First-principles data

compound  symmetry  system  method  distance between the Cu-I neighbours that the load stretches most (at 0% shear strain) [Å]  distance between the Cu-I neighbours that the load stretches most (at 1.4% shear strain) [Å]  distance between the Cu-I neighbours that the load stretches most (at 3.5% shear strain) [Å]  distance between the Cu-I neighbours that the load stretches most (at 7% shear strain) [Å]  distance between the Cu-I neighbours that the load stretches most (at 10.5% shear strain) [Å]  distance between the Cu-I neighbours that the load stretches most (at 14% shear strain) [Å]
cubic copper iodide CuI  F4̄3m, No. 216  under (111)[1̄1̄2] shear, all other stress components relaxed  r2SCAN  2.604  2.604  2.606  2.609  2.616  2.626